First-principles data

Calculations on Ga10La3Pd (No. 47) with r2SCAN meta-GGA yield a σ_abs/V for a small spherical nanoparticle in water at λ = 400–700 nm of 13 μm²/μm³ and a σ_abs/V for a small spherical nanoparticle in water at λ = 700–1350 nm of 4.4 μm²/μm³.

Calculations on O2RaSr (No. 166) with r2SCAN shifted to the HSE06 gap yield an optical absorption edge at 1 μm⁻¹ (direct transitions only) of 3.92 eV, a calculated onset energy in excess of the band gap Eg of 0.09 eV, an optical absorption edge at 10 μm⁻¹ (direct transitions only) of 4.87 eV, an α_direct at λ = 589 nm of 0.00 per μm and a photovoltaic efficiency limit of a 0.5 μm film from direct optical transitions of 0.1 %.

With r2SCAN meta-GGA, we obtain for Au6Ca2Ge3 (No. 189) a D(EF) with spin-orbit interaction of 0.40 per eV per atom.

With r2SCAN meta-GGA, we obtain for MgSr3Zn8 (No. 160) an interband imaginary permittivity ε″ at 3 eV of 6.8 and an interband imaginary permittivity ε″ at 5 eV of 3.3.

With r2SCAN meta-GGA, we obtain for Hf6N2O (No. 162) a Fermi-level density of states of 0.65 per eV per atom.

With r2SCAN meta-GGA, we obtain for Al5Sc4Zr (No. 123) a mean atoms-in-molecules (AIM) charge on Sc of 1.27 e, a mean atoms-in-molecules (AIM) charge on Zr of 0.77 e and a mean atoms-in-molecules (AIM) charge on Al of -1.17 e.

Calculations on FeLiO9P3 (No. 19) with r2SCAN+U shifted to the HSE06 gap yield an optical absorption edge at 1 μm⁻¹ (direct transitions only) of 6.93 eV, a calculated onset energy in excess of the band gap Eg of 2.74 eV, an optical absorption edge at 10 μm⁻¹ (direct transitions only) of 7.49 eV, an α_direct at λ = 589 nm of 0.00 per μm and a photovoltaic efficiency limit of a 0.5 μm film from direct optical transitions of 0.0 %.

With HSE06 hybrid DFT, we obtain for C28H26N4NiS4 (No. 2) a calculated lowest direct bandgap of 3.47 eV and a calculated fundamental gap including spin–orbit effects of 3.46 eV.

With r2SCAN meta-GGA, we obtain for AuCaSr2 (No. 63) an interband imaginary permittivity ε″ at 0.5 eV of 51, an interband imaginary permittivity ε″ at 0.75 eV of 45, an interband imaginary permittivity ε″ at 1 eV of 28, an interband imaginary permittivity ε″ at 1.25 eV of 15, an interband imaginary permittivity ε″ at 1.5 eV of 10 and an interband imaginary permittivity ε″ at 2 eV of 7.2.

Calculations on AgAuLa (No. 187) with r2SCAN meta-GGA yield a La 5d orbital occupancy per atom of 2.2, a band center ε_5d − EF of occupied La states of -2.40 eV, a La 4f orbital occupancy per atom of 0.2, a band center ε_4f − EF of occupied La states of -2.05 eV, an Ag 4d orbital occupancy per atom of 9.8 and a band center ε_4d − EF of occupied Ag states of -5.09 eV.

With r2SCAN meta-GGA, we obtain for CdK2O2 (No. 60) an elastic stiffness constant C11 of 60.2 GPa, an elastic stiffness constant C12 of 35.6 GPa, an elastic stiffness constant C13 of 31.9 GPa, an elastic stiffness constant C22 of 65.2 GPa, an elastic stiffness constant C23 of 34.4 GPa and an elastic stiffness constant C33 of 99.3 GPa.

Calculations on Al2AuBaGe (No. 107) with r2SCAN meta-GGA yield an electric field gradient Vzz at Ba of 5.70 ×10²¹ V/m², a barium electric field gradient (EFG) asymmetry parameter of 0.00, a Ba quadrupolar coupling magnitude of 32.5 MHz, a position of the highest-frequency peak in the barium NQR spectrum of 16.3 MHz, an electric field gradient Vzz at Al of 2.20 ×10²¹ V/m² and an aluminum electric field gradient (EFG) asymmetry parameter of 0.32.

With r2SCAN+U+rVV10, we obtain for Ag2FeI4 (No. 121) a mean atomic volume of 35.7 A^3/atom.

Calculations on Ni2Sb2ScZr (No. 122) with r2SCAN meta-GGA yield a CIE 1976 lightness of 73, a CIE 1976 a* coordinate of -3, a CIELAB b* of -1 and a CIELAB chroma C* of 3.

With HSE06 hybrid DFT, we obtain for PuHCl5 (C2/c) a calculated lowest direct bandgap of 2.46 eV.

With r2SCAN meta-GGA, we obtain for Cu4Ga3GeY2 (No. 115) a real part of the dielectric function at 633 nm of -8.3 and an imaginary part of the relative permittivity at 633 nm of 13.